Within vdW-DF-cx, ZnMg$_3$F$_8$ (Immm) (remark: doubtful: it includes the strain energy of another functional's geometry) is found to have an enthalpy of mixing ΔH$_{mix}$ from the P42/mnm end members MgF$_2$ and ZnF$_2$ of 1.272 meV per atom.